DFT results

We ran DFT (PBEsol) on Nb4Co3Ni5 (space group Amm2) and found that its E$_{f}$ is -0.20 eV/atom.
We ran HSE06 hybrid DFT on a neutral As-site vacancy (site 5 of 6) in GaAlAs$_{2}$ (space group P3m1, No. 156) (supercell size: 48 atoms) (remark: doubtful) and found that its computed largest gap near E$_{F}$ is 0.334 eV, its net spin magnetisation per cell is 0.500 μB and its largest atomic spin magnetic moment is 0.040 μB.
We ran r2SCAN+rVV10 on a β-strontium carbodiimide(11-20) slab (space group R-3m, No. 166) (thickness t = 7.9 Å) and found that its ionization potential is 4.16 eV.
We ran DFT (PBEsol) on a WAlO$_{4}$(110) slab (space group C2/m, No. 12) (thickness t = 9.7 Å) and found that its E$_{surf}$ is 1.55 J/m2.
When a two-dimensional (2D) nanosheet of ZrTiI$_{4}$ (space group Cm, No. 8) (layer number N = 1) is calculated with r2SCAN+D3(BJ), the energy of cleavage is 0.27 J/m2.
When a W$_{7}$Ag(010) slab (space group Cmmm, No. 65) (thickness t = 6.6 Å) is calculated with HSE06 hybrid DFT, the computed bandgap is 0.00 eV.
We ran r2SCAN meta-GGA on a neutral Ga self-interstitial in In$_{3}$GaN$_{4}$ (space group Cm, No. 8) (supercell size: 32 atoms) and found that its max. displacement of host atoms is 0.633 Å.
When a Pb$_{5}$SnS$_{6}$(110) slab (space group P2/m, No. 10) (thickness t = 10.8 Å) is calculated with r2SCAN meta-GGA, the ionization potential is 4.73 eV.
We ran HSE06+D3(BJ) on Zr$_{2}$TaS$_{5}$Te (space group Cm, No. 8) and found that its volume per atom is 21.5 Å³ per atom.
We ran HISS on a CsSnSb(110) slab (space group C2/m, No. 12) (thickness t = 8.4 Å) (remark: doubtful: it includes the strain energy of another functional's geometry) and found that its E$_{surf}$ is 0.26 J/m2.
When Cl substituting for S (site 3 of 5) in Hf4NbS10 (space group C2/m) (1 in 30) is calculated with DFT-LDA (remark: doubtful: it includes the strain energy of another functional's geometry), the substitution energy is -0.35 eV.
We ran HSE06 hybrid DFT on the (100) surface of AgInBi (space group Immm) (6.2 Å film) and found that its work function φ is 3.76 eV.
We ran DFT (PBEsol) on a Hf$_{3}$Co$_{2}$NiSi$_{3}$(11-20) slab (space group P3m1, No. 156) (thickness t = 3.9 Å) and found that its computed bandgap is 0.00 eV.
We ran PBEsol+DMFT on MoWIr₂Rh₆Ni₆ (space group I4̄2m, #121) and found that its largest screened d-shell local moment in the paramagnetic phase is 0.195 μB, its largest equal-time local magnetic moment of any d shell is 1.798 μB and its quasiparticle mass enhancement 1/Z is 1.331.
We ran r2SCAN+SOC on a neutral Sc-site vacancy in ScIr$_{2}$In (space group P4/mmm, No. 123) (supercell size: 32 atoms) and found that its N(E) within ~0.4 eV of E$_{F}$ is 0.422 states/eV per atom.
When Mo substituting for W in beta-WB (space group Cmcm) (1 in 14) is calculated with r2SCAN meta-GGA, the N(E) within ~0.4 eV of E$_{F}$ is 0.361 states/eV per atom.
We ran HSE06 hybrid DFT on a neutral Te-site vacancy in Hg$_{4}$ZnSeTe$_{4}$ (space group I-4, No. 82) (supercell size: 30 atoms) and found that its computed largest gap near E$_{F}$ is 1.013 eV and its computed energy separation between the highest filled and lowest empty states is 1.013 eV.
When In$_{3}$AlP$_{2}$As$_{2}$ (space group Cmm2, No. 35) is calculated with MACE-MPA-0 (machine-learned potential), the volume per atom is 26.4 Å³ per atom.
We ran r2SCAN meta-GGA on Ru$_{4}$Rh$_{5}$ (space group I4/mmm, No. 139) and found that its E$_{f}$ is 0.01 eV/atom.
When Zn replacing Cu in Sr$_{2}$Cu$_{2}$CoO$_{2}$S$_{2}$ (space group I4/mmm, No. 139) (1 out of 8) is calculated with r2SCAN meta-GGA (remark: doubtful: the cells may be in different spin or electronic states, so their differences needn't come from the stated change), the N(E) within ~0.4 eV of E$_{F}$ is 0.093 states/eV per atom, the spin polarization near E$_{F}$ is -74.97 %, the net spin magnetisation per cell is 7.022 μB and the largest atomic spin magnetic moment is 2.396 μB.
We ran r2SCAN meta-GGA on BaSrLaTaO$_{6}$ (space group Cm, No. 8) and found that its average electron effective mass is 0.90 m0.
When the (10-10) surface of Y3PtAl3Si2 (space group P-62m) (17.8 Å film) is calculated with HSE06 hybrid DFT (remark: doubtful: it includes the strain energy of another functional's geometry), the E$_{surf}$ is 1.18 J/m2.
When Na$_{4}$GaI$_{5}$ (space group C2/m, No. 12) is calculated with DFT (PBEsol), the m$_{h}$* (harmonic average over directions) is 0.998 m0, the isotropic shear modulus μ (Hill approximation) is 8.96 GPa, the E$_{VRH}$ is 23.01 GPa, the Voigt-Reuss-Hill Poisson ratio ν$_{VRH}$ is 0.285 and the speed of sound (longitudinal, polycrystalline) is 2.729 km s⁻¹.
When a sheet of SrInBF6 (space group P1) (1 layer) is calculated with vdW-DF (remark: doubtful), the ionization potential is 7.34 eV.